Crystal, Space group, System, Method, Remark, Energy of substitution [eV]
Ag2MgSnTe4, #82, "Pb atom occupying an Ag lattice site (site 2 of 2), 1/8 substitution", BEEF-vdW, doubtful: it includes the strain energy of another functional's geometry, 0.09